First-principles data

When Ag_Al in α-Al2O3 (charge 0, spin 1, about C3 symmetry, nucleus: Ag with 6 O at 2.04 to 2.13 Å, part of the defect and with the most spin) is calculated with r²SCAN on HSE06 geometries (remark: transition-metal guests' couplings missed their lab check; the orbital term is left out, and may be large), the axial ¹⁰⁷Ag hyperfine coupling b (A∥ = a + 2b) is 1.43 MHz.
When Ag on Zn's site next to a vacancy of O in wurtzite ZnO (P63mc) (charge 0, spin 1/2, about Cs symmetry, nucleus: Ag with 3 O at 2.33 to 2.34 Å, part of the defect and with the most spin) is calculated with HSE06 hybrid DFT (remark: transition-metal guests' couplings missed their lab check; this charge is never the stable one), the axial ¹⁰⁷Ag hyperfine coupling b (A∥ = a + 2b) is -12.1 MHz.